First-principles data

crystal & space group & functional & average ACBN0 Hubbard U on the p orbitals of the most electronegative anion [eV] \\
\hline
α-PtO2 & P-3m1 & PBEsol with ACBN0's U's & 5.0 \\